gas-phase dissociation InMe(NiPr2)⁻ → InMe + NiPr2⁻ / ωB97M-V//ωB97X-D3(BJ) (remark: not checked against measurements) / ΔE of dissociation at 0 K: 1.89 eV
cleavage of free ZnHBr⁺ into ZnH and Br with the charge retained on the Br fragment / ωB97M-V//ωB97X-D3(BJ) (remark: not checked against measurements) / ΔE of dissociation at 0 K: 5.28 eV